DFT results

Q: What does rVV10 give for a substitutional S impurity at the Cl site (SCl) in RhTe₆Cl₃ in R3̄c (1/12 substitution) (remark: doubtful)?
A: The total magnetization of the cell is 0.116 μ_B and the largest atomic spin magnetic moment is 0.017 μ_B.